First-principles data

Q: What does PBEsol give for LaYGa2Ge2 [P-3m1] (remark: doubtful: the cell's symmetry or starting geometry may have kept it from a lower structure)?
A: The calculated density is 6.688 g cm⁻³, the average nearest-neighbor distance is 2.685 Å, the a-axis length is 4.221 Å, the lattice parameter c is 8.245 Å and the mean distance d_avg of the 3 nearest atoms from the Ge site is 2.438 Å.